r2SCAN meta-GGA gives a neutral Co vacancy defect (VCo) in Al<sub>32</sub>Co<sub>15</sub>Zr<sub>12</sub> in R3m (cobalt-rich environment) a formation energy E<sub>f</sub> of 1.74 eV.

r2SCAN meta-GGA gives the (001) surface of Sm5Pt2Bi in I4/mcm an E<sub>surf</sub> of 0.72 J m-2.

r2SCAN+U with independent particles and HSE06's gap, at long wavelengths gives ordered YW<sub>0.125</sub>Mo<sub>0.875</sub>O<sub>3</sub> in P1 (gap: HSE06, wavelength: 589, thickness: 500) an index of refraction n(λ → ∞) at the independent-particle level of 2.30 and a zero-frequency birefringence at the independent-particle level of 0.089.

r2SCAN meta-GGA predicts that W7Fe12Ga6 in R-3m has a formation enthalpy of 0.06 eV atom⁻¹.

r2SCAN+rVV10 gives GaITe in Pnma a bulk elastic modulus of 19 GPa.

r2SCAN+rVV10 predicts that AgBaLuTe<sub>3</sub> in Cmcm has a bulk elastic modulus of 42 GPa.

HSE06 hybrid DFT gives Bi<sub>2</sub>Pd<sub>3</sub>S<sub>6</sub> in P-3m1 a calculated E<sub>g</sub>^dir of 1.20 eV and a calculated band-gap energy (incl. SOC) of 0.92 eV.

RPBE gives a (010) slab of Co<sub>4</sub>Mg<sub>3</sub>MnNi in Imma (remark: on the Mn side of (010), next to Co, Mg and Mn) a RPBE dissociative adsorption energy of N<sub>2</sub> (adjacent fragments) of -0.01 eV.

r2SCAN meta-GGA predicts that BaBeTe<sub>2</sub> in I-42d has a density of 5.29 g/cc and an E<sub>coh</sub> per atom of 3.75 eV atom⁻¹.

r2SCAN meta-GGA predicts that Zn<sub>17</sub>Zr<sub>3</sub> in Im-3 has a density of 7.28 g/cc, an E<sub>compound</sub> − E<sub>competing</sub> phases of 33 meV atom⁻¹, an E<sub>coh</sub> per atom of 2.31 eV atom⁻¹ and a Fermi-level density of states of 0.29 per eV per atom.

r2SCAN+rVV10 predicts that a (0001) slab of Bi<sub>2</sub>Na<sub>6</sub>O in R-3 has an E<sub>vac</sub> − E<sub>F</sub> of 2.64 eV.

r2SCAN meta-GGA gives Mn<sub>2</sub>O<sub>5</sub>Si in Pnnm a density of 3.76 g/cc, an E<sub>compound</sub> − E<sub>competing</sub> phases of 30 meV atom⁻¹ and an E<sub>coh</sub> per atom of 5.57 eV atom⁻¹.

r2SCAN+rVV10 predicts that Hg11Te12 in P-42m has a formation enthalpy of -0.11 eV atom⁻¹.

r2SCAN meta-GGA gives B<sub>2</sub>BeGd<sub>2</sub>O<sub>7</sub> in P-42<sub>1</sub>m (remark: the magnetic order is undecided) a largest site-resolved magnetic moment of 6.86 μB, a μ<sub>0M</sub> of 0.00 T and an energy change from FM to the most stable non-FM ordering of -2 meV per magnetic atom.

HSE06+D3 predicts that ordered Li<sub>2</sub>CdSiTe<sub>0.5</sub>Se<sub>3.5</sub> in Pm has a formation enthalpy of -0.90 eV atom⁻¹.

r2SCAN meta-GGA gives a (11-20) slab of CoFe<sub>3</sub>Ti<sub>4</sub> in R-3m an E<sub>vac</sub> − E<sub>F</sub> of 4.54 eV.